We ran optB88-vdW on InAgMgSe3 (space group Cm, #8) (remark: doubtful: it includes the strain energy of another functional's geometry) and found that its formation energy from the elements is -0.71 eV atom⁻¹.

We ran PET-MAD-S 1.6 (machine-learned potential) on PtSe4 (space group P21/c, #14) (remark: doubtful: it includes the strain energy of another functional's geometry) and found that its formation energy from the elements is -0.22 eV atom⁻¹.

We ran r²SCAN on Al8Pt7Ru (space group Pm-3m, #221) and found that its formation energy from the elements is -0.99 eV atom⁻¹.

When Ni2Cu2Au5 (space group Imm2, #44) is calculated with r²SCAN (remark: doubtful: it includes the strain energy of another functional's geometry), the formation energy from the elements is 0.05 eV atom⁻¹.

When ZrTiNbN3 (space group C2/c) is calculated with HSE (remark: doubtful: it includes the strain energy of another functional's geometry), the formation energy from the elements is -1.55 eV atom⁻¹.

We ran GGA-PBEsol on Ag8Sc (space group I4/mmm, #139) and found that its formation energy from the elements is -0.08 eV atom⁻¹.

When Pd3B (space group P6322, #182) is calculated with DFT-LDA (remark: doubtful: it includes the strain energy of another functional's geometry), the formation energy from the elements is -0.23 eV atom⁻¹.

We ran r2SCAN+rVV10 on a nanosheet of ordered WS0.5Te1.5 (space group Pm, #6) (thickness 1 layer) (remark: doubtful: it includes the strain energy of another functional's geometry) and found that its formation energy from the elements is -0.22 eV atom⁻¹.

When SnMg4SeS2Te2 (space group Pm, #6) is calculated with r²SCAN, the formation energy from the elements is -1.07 eV atom⁻¹.

When HfZrAu10Ag4 (space group Cmmm) is calculated with GGA-PBEsol, the formation energy from the elements is -0.25 eV atom⁻¹.

We ran PET-MAD-S 1.6 (machine-learned potential) on NbTiSb (space group I4mm, #107) and found that its formation energy from the elements is -0.34 eV atom⁻¹.

We ran r2SCAN+D3(BJ) on V2CaO5 (space group Cmcm, #63) and found that its formation energy from the elements is -2.84 eV atom⁻¹.